Simulation summary

ZnCd3SSe2Te in Cm was studied in DFT (PBEsol), where its hole mass (harmonic mean over directions) equals 0.157 m_e, its shear modulus (Hill average) equals 17.65 GPa, its Young's modulus (Hill average) equals 47.67 GPa, its highest zone-centre vibration of the computed cell equals 266.0 cm⁻¹, its energy of mixing from Zn4SSe2Te and Cd4SSe2Te in the Cm structure equals 13.18 meV/atom and its Poisson's ratio (Hill average) equals 0.350.
BaYNi2Si2 in P4mm, #99 was studied in r2SCAN meta-GGA (remark: doubtful: it relaxed to a cell whose proportions differ from the given one's by over 8%), where its lowest optical phonon at the zone centre (negative if imaginary) equals 84.70 cm⁻¹.